When the B_{Si}–B_{Si} pair in 3C-silicon carbide in F-43m (3C polytype, charge 0, Cs symmetry, local vibrational mode: the highest of 4, mainly a stretch of C-B) is calculated with DFT (r2SCAN) (remark: may lie within the host's longitudinal optical band), the harmonic wavenumber ν̃ is 975 cm-1 and the harmonic vibrational wavenumber after ¹¹B → ¹⁰B substitution at both B sites of the defect is 998 cm-1.
We ran hybrid DFT (HSE06) on Ge on Si's site next to Hf on Si's site in beta-Si3N4 in P63/m (net spin 1 μB at charge -1 and 0 μB at charge -2, in a metastable form at charge -2) (remark: one charge is never the lowest (negative U); such values missed their lab check) and found that its FWHM at 0 K of the luminescence from hole capture by a centre of charge -2 is 0.75 eV.
We ran optB88-vdW//rev-vdW-DF2 on N2O(a) → N2(a) + O(a) on the Ir(111) surface with a preadsorbed oxygen density of 9.7 atoms/nm² (1.03 nm² cell) (remark: not checked against measurements; the search may have missed a lower arrangement of the layer) and found that its ΔE of reaction with adsorbates at infinite separation is -1.04 eV.
When an O atom (bonded to 4 In; 2.68 Å from the defect) at an O vacancy with one H 2.7 Å away (charge -1; as H on metal; the missing O was bonded to 4 In; the metals nearest to the vacant site are In at 1.9 Å, In at 2.3 Å, In at 2.6 Å, In at 2.7 Å and In at 2.8 Å) in amorphous In-Ga-Zn-O (In:Ga:Zn = 3:1:1) is calculated with DFT (r2SCAN) (remark: not checked against measurements; a learned potential made the glass; it may ionize in a larger cell; metals trap two of the electrons, and in HSE06 such forms are almost never as stable as charge +1; without the cell's charged background, about 0.2 eV higher per unit of positive charge; with the core hole its sign may differ), the initial-state O 1s core-level binding energy shift relative to the O average in the defect-free film is 0.06 eV and the initial-state O 1s core-level binding energy shift relative to the same atom in the defect-free structure is 0.08 eV.
We ran r2SCAN+rVV10 on a short-circuited W(110)/wurtzite Al0.67Sc0.33N(0001)/W(110) capacitor (8 cation planes thick, ordered alloy with zigzag chains of the rarer cation, bcc W strained to fit the film, abrupt single-domain model, with 1/3 N removed for each outermost cation at its top interface, at the top electrode) (remark: this method missed its lab check; includes any change in the interface's bonding) and found that its electron barrier with polarization pointing away from the electrode minus that with it pointing toward the electrode is -0.17 eV and its λ_eff is -0.007 Å.
When the reaction O-Ti(OEt)3* + H2O → O-Ti(OH)(OEt)2* + EtOH (co-reactant's ligand exchange; following O-H* + Ti(OEt)4 → O-Ti(OEt)3* + EtOH; the grafted Ti is bonded to one O of the surface) on α-cristobalite SiO2(101) slab with 4.9 single Si–OH groups per square nanometer of surface (1.63 nm² cell) is calculated with transition-state theory on HSE06-D3(BJ)//r2SCAN+rVV10 with a ωB97M-V cluster correction (remark: r2SCAN+rVV10 missed its lab check on barriers; the products lie above the transition state), the log10 of the gas-surface reaction rate per available site (s⁻¹) at a reactant partial pressure of 1 Torr and 100 °C is 4.8, the log10 of the gas-surface reaction rate per available site (s⁻¹) at a reactant partial pressure of 1 Torr and 200 °C is 4.1, the log10 of the gas-surface reaction rate per available site (s⁻¹) at a reactant partial pressure of 1 Torr and 300 °C is 3.6, the log10 of the gas-surface reaction rate per available site (s⁻¹) at a reactant partial pressure of 1 Torr and 400 °C is 3.3, the log10 of the rate constant (s⁻¹) for reaction from the adsorbed state at 100 °C is 7.9 and the log10 of the rate constant (s⁻¹) for reaction from the adsorbed state at 200 °C is 8.9.
We ran hybrid DFT (HSE06) on the Be_{B}–O_{N} pair in boron nitride (BN) in F-43m (in its lowest form at each charge) (remark: not checked against measurements) and found that its minimum principal component of the elastic dipole tensor for q = 0 (positive = expansive) is 4.7 eV, its intermediate eigenvalue of the elastic dipole tensor in charge state 0 (positive for lattice expansion) is 6.2 eV and its P_1 in the 0 charge state (elastic dipole principal values ordered P_1 ≥ P_2 ≥ P_3, positive for dilatation of the crystal) is 6.2 eV.
We ran DFT (r2SCAN) on vacancy-mediated osmium diffusion in palladium silicide (Pd2Si) in P-62m (on Pd's site, paired with a vacancy of Pd) (remark: this method missed its lab check) and found that its diffusion activation energy at constant vacancy concentration is 1.36 eV.
When a substitutional Er impurity at the B site in Al<sub>7</sub>BN<sub>8</sub> in Cm (alloy with an ordered atomic arrangement) is calculated with r2SCAN with HSE06 band edges (remark: the carriers may be the host's own; a charge may not be stable; a further charge may be stable), the lower end of the stable charge-state range is 0.00 e.
When a surface O atom (bonded to Ru, and to Ti of the adsorbate; 0.8 Å above the adsorbate-free surface's top heavy atom) beside reacted TiBr4 (split into Br3Ti (on O and Ru) and Br (on Ru)) on Ru(0001), with a quarter layer of O in hcp hollows (2×2) (coverage 0.99 per nm²) is calculated with PBEsol ΔSCF on r2SCAN+rVV10 geometries (remark: its lab check passed, but had no case like this; other products may be lower), the BE(O 1s) relative to the Fermi edge with single-line experimental calibration is 529.93 eV.
We ran r2SCAN on HSE06 geometries on La on Hf's site next to interstitial H in HfO2 in Pca21 (charge +1, spin 1/2, about C1 symmetry, nucleus: O with 1 O at 2.07 Å, 2 Hf at 2.09 to 2.11 Å and 1 La at 2.30 Å, with the most spin) (remark: a lower, rearranged state exists; the electron may be partly the host's own; in a test radical the isotropic part was over 25% off the all-electron value) and found that its isotropic part of the ¹⁷O hyperfine tensor is -82.3 MHz and its ¹⁷O dipolar hyperfine coupling T (A∥ = a_iso + 2T) is -80.7 MHz.
We ran ωB97M-V/C-PCM//B3LYP-D4 on the oxidation of the Ge-Ge bond in the Ge(GeH3)3-GeH3 cluster (a model for germanium) by H2O2 in the presence of HF in aqueous medium (3 further explicit waters, etchant at 1 mol/L, its parts already together, one-step oxidation) (remark: this method missed its lab check) and found that its Gibbs free energy of association of the separated reactants into the reactant complex at 25 °C is 46.8 kJ mol⁻¹ and its ΔG_PC relative to isolated reactants (T = 25 °C) is -307.4 kJ mol⁻¹.